Calculated properties

InGaAl₃P₅ (Imm2, orthorhombic) (-0.5% biaxial strain in the (001) plane) was studied in GGA-PBEsol, where its lowest optical phonon at the zone centre (negative if imaginary) equals 63.10 cm⁻¹, its mean electronic relative permittivity equals 9.230 and its long-wavelength refractive index (mean over directions) equals 3.038.